Computed values

YZrIr [P31m, #157], neutral N in an interstitial position (N_i), 27 atoms/cell; DFT (PBEsol); near-Fermi-level density of states (DOS, window half-width ≈ 0.4 eV) 0.878 states/eV per atom
M'-type dysprosium tantalate, (010) surface plane, 5.4-Å-thick slab; DFT (PBEsol) (remark: not the ground state); net spin moment 0.83 μB/atom
2H-NbSe2 [P63/mmc], P substituting for Se, 1 in 36; r2SCAN+D3(BJ); energy of substitution 0.86 eV
Co4Cu [R-3m, #166]; MEAM (force field); elastic modulus C44 65.56 GPa; Poisson's ratio (Voigt–Reuss–Hill average) 0.325; longitudinal sound speed in the polycrystalline material 5.797 km/s; polycrystalline shear wave velocity 2.950 km/s; Debye temperature from elastic constants 439.2 K
L12 AuCu3, Pd at the Au position (PdAu), site fraction 1/8; r2SCAN+rVV10; near-Fermi-level density of states (DOS, window half-width ≈ 0.4 eV) 0.266 states/eV per atom
BaZn2InSn, (100) film, about 9 Å thick (on the ordered crystal's own axes), with Ga for the outermost In; SOGGA; WF 3.46 eV
Ti5NbAl6 [Immm, #71], (001) surface plane, 11.9-Å-thick slab; r2SCAN+SOC; WF 4.04 eV
HfTa2Nb5N8 [P1, #1], neutral Nb antisite on the Ta site (NbTa) (site 1 of 2), 32 atoms/cell; GAM; near-Fermi-level density of states (DOS, window half-width ≈ 0.4 eV) 0.263 states/eV per atom
LaRuNAs [P4/nmm]; DFT (PBEsol); bulk modulus B0 155 GPa
scandium dioxide [C2/m, #12], (010) surface plane, 6.7-Å-thick slab; DFT (r2SCAN); ionization potential (IP) 4.96 eV
BaSrCdAs2 [Cmc21, #36], (010) surface plane, 8.7-Å-thick slab; MS-PBEl (remark: doubtful: it includes the strain energy of another functional's geometry); E_surf 0.56 J m-2
Sc6Ge2PS3 [C2/m, #12], neutral S antisite on the Ge site (SGe), 36 atoms/cell; DFT (PBEsol); near-Fermi-level density of states (DOS, window half-width ≈ 0.4 eV) 0.312 states/eV per atom
In5GaPSb5 [Cm, #8], Ge at the In position (GeIn) (site 1 of 5), site fraction 1/15; DFT (LDA) (remark: doubtful: it includes the strain energy of another functional's geometry); energy of substitution 0.78 eV
AgBi2S3Cl [P21/m], (010) surface, 4.0 Å film; DFT (PBEsol); CBM depth below vacuum 3.93 eV
La2RhSe [R-3m], (11-20) surface, 4.1 Å film; DFT (PBEsol); E_surf 0.89 J m-2
NaOsF6 [C2]; DFT (PBEsol); largest local magnetic moment (spin contribution) 2.078 Bohr magnetons